Computed values

compound & space group & system & functional & remark & result & experiment \\
\hline
Be$_{5}$STe$_{4}$ & R3m & +2% biaxial strain in the (10-10) plane & r2SCAN & - & lowest optical phonon at the zone centre (negative if imaginary) 48.85 cm⁻¹ & - \\
LaNi$_{3}$Cu$_{2}$ & P6/mmm & +1.2% biaxial strain in the (0001) plane & PBEsol & without LO-TO splitting & highest zone-center phonon 301 cm-1 & - \\
Sc$_{2}$TiRu$_{3}$Si$_{3}$ & Amm2 & - & PBEsol & - & volume 15 Å³/atom & - \\
Cu$_{7}$Si & Fm$\bar{3}$m & -1% uniaxial strain along [110] & HSE06 & without LO-TO splitting & highest zone-center phonon 276 cm-1 & - \\
SrRh$_{2}$As$_{2}$ & P3$_{2}$21 & - & r2SCAN & - & volume 21 Å³/atom & - \\
Cr$_{2}$SnGe$_{3}$ & Amm2 & - & r2SCAN & - & density 8.168 g/cm³; mean distance to the nearest neighbour 2.591 Å; lattice constant a 4.615 Å; lattice constant b 4.634 Å; lattice constant c 8.376 Å; mean distance from Sn to its 14 nearest neighbours 2.899 Å & - \\
BaCdOS & P6$_{3}$mc & - & PBEsol+U & without LO-TO splitting & highest zone-center phonon 512 cm-1 & - \\
Cd2Zn3S2Te3 & R3m & - & HSE06 & - & volume 28 Å³/atom & - \\
In$_{2}$AlP$_{2}$As & P3m1 & - & LDA+SOC & - & electron effective mass 0.06 m_e & - \\
strontium disilicide (SrSi$_{2}$) & P6$_{3}$mc & - & r2SCAN & - & density 3.275 g/cm³; mean distance to the nearest neighbour 2.670 Å; lattice constant a 3.950 Å; lattice constant c 10.79 Å; mean distance from the Sr site to its 16 nearest neighbours 3.598 Å & SrSi2 (cubic, P4332): density 3.35 g/cm³ \\
Zn$_{3}$S$_{2}$Te & I$\bar{4}$m2 & +2.4% biaxial strain in the (001) plane & PBEsol & - & volume 22 Å³/atom & - \\
Hg$_{4}$ZnS$_{2}$Te$_{3}$ & R3m & on the lattice of Cd4ZnS2Te3 & PBE0 & - & computed smallest direct gap 0.437 eV & - \\
Ta5W & P-3m1 & at 8 GPa & HSE06 & without LO-TO splitting & highest zone-center phonon 188 cm-1 & - \\
AgZn2GaS4 & I-42m & - & PET-OMat-S (machine-learned potential) & - & bulk modulus 65 GPa & - \\
NiSnF6 & R-3 & - & PBEsol & - & formation energy -2.2 eV/atom & - \\
InGa$_{3}$PSb$_{3}$ & P3m1 & +1% uniaxial strain along [0001] & r2SCAN & - & mean transverse strain -0.184 % & - \\
PbCd$_{4}$Te$_{2}$Se$_{3}$ & Cm & - & LDA & doubtful: the cell and its end members may not have kept one structure & energy of mixing from PbCd4Te5 and PbCd4Se5 in the Imm2 structure -7.44 meV/atom & - \\
K2CdGeTe4 & I-4 & - & rMS-RPBEl & - & volume 41 Å³/atom & - \\
Cd$_{8}$S$_{6}$TeSe & Pm & - & PBEsol & - & formation energy -0.6 eV/atom & - \\
KGeP & R3m & - & PBEsol & - & elastic Debye temperature 329.1 K & - \\
RbNaZn2As2 & P-3m1 & - & PBE0 & - & computed band gap 1.9 eV & - \\
PtGe2 & Fm-3m & - & rev-vdW-DF2 & - & elastic constant C44 9.12 GPa; Poisson's ratio (Hill average) 0.444; longitudinal speed of sound in a polycrystal 3.590 km/s; transverse speed of sound in a polycrystal 1.140 km/s; elastic Debye temperature 145.0 K & - \\
Ag$_{2}$AlGaS$_{4}$ & I$\bar{4}$ & - & PBEsol & - & volume 21 Å³/atom & - \\
NbTiRuC & P-6m2 & - & PET-OMAD-S (machine-learned potential) & - & lowest optical phonon at the zone centre (negative if imaginary) 41.76 cm⁻¹ & - \\